Compound & Space group & Case & Functional & Remark & CBM depth below vacuum [eV] & experimental value \\
\hline
KCrP₂S₇ & C2, No. 5 & (001)-oriented surface, terminated by a half layer of K over S, from the bulk band edges & HSE06 & - & 2.70 & - \\
CuHg2AlSe4 & I-4 & (102) surface, ending in Se over CuHg2AlSe2, from the bulk band edges & r²SCAN+rVV10 & - & 5.14 & - \\
wurtzite AlP & - & (101̄0)-oriented surface, terminated by AlP over AlP, from the bulk band edges & HSE06 & - & 3.46 & - \\
Cd₂Ge₂AsP₃ & C2, No. 5 & (111̄)-oriented surface, terminated by As over CdGe, from the bulk band edges & HSE06 & - & 4.13 & - \\
Be₂GeSiAs₄ & I4̄, No. 82 & (001)-oriented surface, terminated by a half layer of As over BeGe, from the bulk band edges & HSE06 & - & 4.32 & - \\
DyMn₂O₅ & Pbam, No. 55 & (010)-oriented surface, terminated by Dy over 2 O, from the bulk band edges & r²SCAN+U & 4f levels left out & 2.80 & - \\
Rb2Ga2O(BO3)2 & P21/c & (010) surface, ending in O over 2 O, from the bulk band edges & r2SCAN & - & 2.28 & - \\
half-Heusler YPdBi & F-43m & (100) surface, ending in YBi over Pd, from the bulk band edges & r2SCAN & - & 3.13 & - \\
K₂FeP₂O₇ & P4̄2₁m, No. 113 & (100)-oriented surface, terminated by O over K, from the bulk band edges & r²SCAN+U & - & 2.15 & - \\
alpha-PbO2-type GeO2 & Pbcn & (021) surface, ending in O over O and Ge, from the bulk band edges & r2SCAN & - & 5.95 & - \\
Cd(H2PO3)2·H2O & P-1 & (20-1) surface, ending in O (out of HO) over H (out of HO) and CdH2PO3, from the bulk band edges & HSE06 & - & 1.79 & - \\
MgHg3Se4 & P-43m & (110) surface, ending in Hg2Se2 over MgHgSe2, from the bulk band edges & r²SCAN+rVV10 & - & 5.58 & - \\
Ba2SrTeO6 & C2/m & (20-1) surface, ending in half a plane of Sr over BaO2, from the bulk band edges & r2SCAN & - & -0.96 & - \\
Cs₂RbYF₆ & Fm3̄m, No. 225 & (210)-oriented surface, terminated by F over RbYF₂, from the bulk band edges & r2SCAN & - & 0.37 & - \\
Ruddlesden-Popper Sr₂TiO₄ & - & (001)-oriented surface, terminated by O over Sr, from the bulk band edges & r2SCAN & - & 1.65 & - \\
huntite-type HoAl₃(BO₃)₄ & - & (101̄1)-oriented surface, terminated by O over O and Al, from the bulk band edges & HSE06 & 4f levels left out & 1.42 & - \\
Ho₃CuSiS₇ & P6₃, No. 173 & (112̄0)-oriented surface, terminated by Ho over HoS, from the bulk band edges & HSE06 & 4f levels left out & 2.28 & - \\
HfO2 & P42/nmc & (100) surface, ending in HfO2 over HfO2, from the bulk band edges & r2SCAN & - & 0.76 & HfO2 (phase not stated): electron affinity 2.5 eV \\
YScS₃ & Pnma, No. 62 & (121)-oriented surface, terminated by S over 2 S, from the bulk band edges & HSE06 & - & 3.76 & - \\
BaAu₂O₄ & I4₁/a, No. 88 & (101)-oriented surface, terminated by a half layer of Au over Ba, from the bulk band edges & r2SCAN & - & 2.67 & - \\
HfTi₂Pd₄Sb₄ & I4̄2m, No. 121 & (101)-oriented surface, terminated by a half layer of Sb over Pd, from the bulk band edges & r2SCAN & - & 3.92 & - \\
MnSeO4·5H2O & P-1 & (011) surface, ending in O (out of OH) over half a plane of H, H (out of OH) and H, from the bulk band edges & HSE06 & - & 2.79 & - \\
Bi₁₂TiO₂₀ & I23, No. 197 & (310)-oriented surface, terminated by Bi (out of Bi₂O₃) over a half layer of O, 3 O, a half layer of O, O, BiO₃ (out of Bi₂O₃) and Bi₂O, from the bulk band edges & HSE06 & - & 2.22 & - \\
SnW₃(PO₄)₆ & P1, No. 1 & (11̄1)-oriented surface, terminated by 2 O over O, from the bulk band edges & r²SCAN+U & - & 5.76 & - \\